Computed values

Calculations on interstitial Ag near the interface of amorphous HfO2 on amorphous InGaZn4O7 (3.7 Å into the amorphous InGaZn4O7 from interface 2, bonded to 4 O at charge +5, bonded to 3 O + 3 Zn at charge +1) with TASK (remark: one site in one model; a metastable level in HSE06; the glass itself may hold the carrier; includes a wider rearrangement of the stack; involves a charge at which the stack's own anions bond to each other; the defect moves or rebonds away from this site; its depth differs with its charge) yield a transition level above valence band of amorphous InGaZn4O7 (+4/+3) of 0.20 eV.
Calculations on an O vacancy with added N near the interface of amorphous Al2O3 on amorphous InGaZn4O7 (6.4 Å into the amorphous InGaZn4O7 from interface 1) with HSE06 hybrid DFT (remark: one site in one model; a metastable level; the glass itself may hold the carrier; the passivant doesn't stay bonded at the defect; a nearby site is lower; a lower state of another sort isn't counted; includes a wider rearrangement of the stack; this method missed its lab check) yield a transition level above valence band of amorphous InGaZn4O7 (+5/+4) of 1.62 eV.